Computed values

Calculations on Cd4S3Se [P3m1] with r²SCAN yield a calculated largest gap near E_F of 1.258 eV and a calculated energy gap between occupied and unoccupied states of 1.258 eV. Calculations on HfPtSi2 [Pmn2_1] with r²SCAN (remark: doubtful: it includes the strain energy of another functional's geometry) yield an E_form of -0.62 eV/atom. With vdW-DF2, we obtain for a neutral Mo interstitial in WMoSe4 [Pmmn] (24-atom cell, from the pure elements) (remark: doubtful: it includes the strain energy of another functional's geometry) a ΔE_f of 4.59 eV. With r²SCAN, we obtain for In3GaSb3N [Pm] a calculated VBM–CBM gap of 0.00 eV.